FeCl2F6 (R-3, rhombohedral), under 1.5 GPa pressure | GGA-PBEsol | DOS near EF (about ±0.2 eV) 0.551 states/eV per atom | spin polarisation of the electronic states near the Fermi level 93.93 % | highest spin moment of any atom 2.187 Bohr magnetons
Cd2InSbO6 (R3, rhombohedral), at the lattice parameters of Mg2InSbO6 | r²SCAN | C33 294.8 GPa | C44 86.13 GPa | Poisson's ratio from the Hill-averaged bulk and shear moduli 0.387 | longitudinal sound speed in the polycrystalline material 6.805 km/s | transverse sound velocity vt of the polycrystalline aggregate 2.922 km/s | Debye temperature (elastic) 439.5 K
molybdenum arsenide Mo2As3 (C2/m, monoclinic) | PBEsol+DMFT | calculated band gap Eg 0.00 eV
Mo-Pt-Cu compound MoPt5Cu4 (P4/mmm, tetragonal) | GGA-PBEsol | mean atomic volume 13.6 Å3/atom
tantalum sulfide TaS2 (Fmm2, orthorhombic) | rVV10 | DOS near EF (about ±0.2 eV) 0.818 states/eV per atom | mean Fermi velocity ⟨vF⟩ 2.475 10⁵ m/s
SrPtO3 (P63/mmc) | WC | calculated direct band gap 1.984 eV
In4SeS (Amm2, orthorhombic), under biaxial strain of +1% in the (001) plane | GGA-PBEsol | DOS near EF (about ±0.2 eV) 0.253 states/eV per atom | strain energy 0.663 meV per atom | mean in-plane normal stress in the tension-positive convention 0.503 GPa
FeB-type MnB (Pnma) | GGA-PBEsol | calculated band gap Eg 0.00 eV; vs experiment: band gap 0 eV (a metal, no gap)
Pb5CdSe3S3 (P4/mmm, tetragonal) | GGA-PBEsol | density ρ 7.824 g/cm^3 | average nearest-neighbor distance ⟨dNN⟩ 2.876 Å | unit-cell parameter a 4.205 Å | cell length c 17.79 Å | average Cd-site bond length (6 nearest neighbors) 2.884 Å
LaSeH (P-6m2, hexagonal) | GGA-PBEsol | mean atomic volume 19.1 Å3/atom
Ba-Zn-Cd compound Ba5ZnCd5 (Amm2, orthorhombic) | r²SCAN | mean atomic volume 35.5 Å3/atom
tantalum niobium vanadium nitride TaNbVN3 (P3m1, trigonal), under biaxial strain of +1% in the (0001) plane | PET-OMAD-S (machine-learned potential) | mean atomic volume 10.1 Å3/atom
K2GeCl6 (I4/m, tetragonal) | GGA-PBEsol (remark: doubtful) | hole effective mass mh* harmonically averaged over directions 1.907 m_0
lead cadmium tin telluride Pb2CdSnTe4 (R-3m, rhombohedral) | SevenNet-l3i5 (machine-learned potential) | C44 19.95 GPa | Poisson's ratio from the Hill-averaged bulk and shear moduli 0.322 | longitudinal sound speed in the polycrystalline material 2.920 km/s | transverse sound velocity vt of the polycrystalline aggregate 1.496 km/s | Debye temperature (elastic) 155.5 K
Al4P3Bi (I-42m, tetragonal) | r²SCAN | mean atomic volume 22.8 Å3/atom
W2Mo2CrC5 (Amm2) | PET-OMat-S (machine-learned potential) | heat of formation -0.14 eV per atom